Calculated properties

We ran rev-vdW-DF2 on RhCl(CO)2* → RhCl(CO)* + CO* over RhAl(110) terminated by Al and Rh, CH3CH(CH2)CH3 precoverage 3.0 nm⁻² (in-plane cell area 1.01 nm²) (remark: this method missed its lab check on clean surfaces' barriers) and found that its activation barrier from the adsorbed reactant is 0.35 eV, its energy of the transition state relative to the gas-phase reactant is -2.81 eV and its energy of the transition state less that on the clean surface, both relative to the gas is 0.34 eV.
We ran rev-vdW-DF2 on the reaction HCHO* → CH2* + O* on Ru(0001) precovered with 1.3 COD per nm² (1.59 nm² cell, cod: 1,5-cyclooctadiene) (remark: this method missed its lab check on clean surfaces' barriers) and found that its activation barrier from the adsorbed reactant is 0.87 eV and its reverse activation barrier from the separately adsorbed products is 1.89 eV.
When the reaction CH3OH* → CH3O* + H* on Mo(110) precovered with 7.1 CO per nm² (1.12 nm² cell) is calculated with RPBE//rev-vdW-DF2 (remark: the barrier may be too high, as the path starts above the reactants' lowest state), the activation barrier from the adsorbed reactant is 0.52 eV, the reverse activation barrier from the separately adsorbed products is 1.35 eV and the energy of the transition state less that on the clean surface, both relative to the gas is 0.04 eV.
When the reaction AlH3(N(CH3)3)* → AlH2(N(CH3)3)* + H* on Al-terminated θ-CuAl2(001) precovered with 1.1 hfac per nm² (1.83 nm² cell, hfac: hexafluoroacetylacetonate) is calculated with RPBE//rev-vdW-DF2, the activation barrier from the adsorbed reactant is 0.40 eV and the energy of the transition state relative to the gas-phase reactant is -0.61 eV.